Crystal, Symmetry, Theory, Static dielectric constant, measured
tetragonal In2S3, -, r2SCAN+rVV10, 12.3, static permittivity = 13.5
Bi2ZrO4Cl2, P4/mmm, r2SCAN+rVV10, 29.0, -
Th2Si(P2O7)3, P-1, r2SCAN, 7.0, -
TlF, F-43m, r2SCAN+rVV10, 7.7, -
Sn2SeBr2, R-3m, r2SCAN+rVV10, 203.9, -
Pb2ScSbO6, R3, r2SCAN, 108.5, -
cubic Li3Bi, Fm-3m, HSE06, 24.8, -
NaCN2H, Pbcm, r2SCAN, 5.8, -
Ba(ClO2)2, C2/m, r2SCAN+rVV10, 6.5, -
ScAl2CON, R-3m, r2SCAN, 19.0, -
Pb2Si3O8, I-43m, r2SCAN, 6.7, -
KNa2BAs2, I4/mmm, r2SCAN+rVV10, 10.2, -
Na2ThF6, P321, r2SCAN, 14.2, -
PbBi2S4, R-3m, r2SCAN, 72.7, -
BiMgO(BO3), Pnma, HSE06, 20.4, -
SbI3, Cc, r2SCAN+rVV10, 20.0, "SbI3 (R-3): static permittivity = 9.1 (293 K, at 375 MHz)"
russellite Bi2WO6, -, r2SCAN, 41.3, "static permittivity = 60 (russellite, 298 K)"
ReSeS, F-43m, r2SCAN, 13.6, -
BaTiO3, P4bm, r2SCAN, 73.4, BaTiO3 (P4mm): static permittivity = 1700 (poled ceramic)
LiSrP, P-6m2, r2SCAN+rVV10, 17.3, -
Na2SrZnSb2, Pmc21, r2SCAN+rVV10, 20.0, -
Sr2HgO2Cl2, C2/m, r2SCAN, 16.5, -
KScO2, R-3m, HSE06, 15.0, -
α-Mg2GeO4, -, HSE06, 7.7, -
ordered K1.5Na0.5SO4, P-3m1, r2SCAN+rVV10, 6.7, -
Na2ThP2, P-3m1, r2SCAN+rVV10, 19.8, -
AgMgCl3, Cmcm, r2SCAN, 10.9, -
PdP2, C2/c, r2SCAN, 19.8, -
ThTiO4, I41/a, r2SCAN, 22.3, -
KCaBO3, C2/m, r2SCAN, 8.5, -
AcOBr, P4/nmm, PBEsol, 13.5, -
calcite-type GaBO3, R-3c, r2SCAN, 9.9, -